crystal & system & functional & remark & result \\
\hline
reaction CO* → C* + O* on Al-terminated γ-TiAl(110) & - & rev-vdW-DF2 & not checked against measurements & energy of reaction with all species adsorbed separately -1.97 eV \\
reaction Rh(C2H4)2(Cp)* → Rh(C2H4)(Cp)* + C2H4* on Si-terminated MnP-type RhSi(011) (axes b < a < c) & - & r²SCAN+rVV10//rev-vdW-DF2 & this method puts whole depositions too far uphill & energy of reaction with all species adsorbed separately -1.84 eV \\
C2* → 2 C* on the Al/Ni-terminated NiAl(110) surface & - & RPBE//rev-vdW-DF2 & not checked against measurements & energy of reaction with all species adsorbed separately 0.38 eV \\
bare Ru(0001) & reaction OMe* + H* → MeOH (ligand's removal by adsorbed hydrogen; following MeOH → OMe* + H*), 1.01 nm² cell & RPBE//r²SCAN+rVV10 & not checked against measurements & overall reaction energy, products separated 0.54 eV; ΔE$_r$ to the adsorbed product state, prior to desorption 0.45 eV; E$_{des}$ (product) 0.09 eV \\
the reaction SiHI2* → SiHI* + I* on Si-terminated TiSi(210) (axes b < c < a) & - & rev-vdW-DF2 & not checked against measurements; a bond is so stretched that an adsorbate may be little more than its pieces & energy of reaction with all species adsorbed separately -0.09 eV \\
dissociation of CH$_3$NH* into CH$_3$N* and H* on N-terminated ε-TaN(10-11) & - & optB88-vdW//rev-vdW-DF2 & not checked against measurements & energy of reaction with all species adsorbed separately -0.74 eV \\
MgF$_2$ (110) surface & ligand transfer F* + Hacac → acac* + HF, which hands acac to a top Mg atom (originally bonded to 5 F), 1.58 nm² slab cell & rev-vdW-DF2//r²SCAN+rVV10 & not checked against measurements; the product has a lower form & ΔE (separated reactants → separated products) 0.63 eV; reaction energy of the product desorption step 0.31 eV \\
*AlCl$_2$ → *AlCl + *Cl on theta-CuAl$_2$(001) (Al-terminated) & - & optB88-vdW//rev-vdW-DF2 & this method puts whole depositions too far uphill & energy of reaction with all species adsorbed separately 0.29 eV \\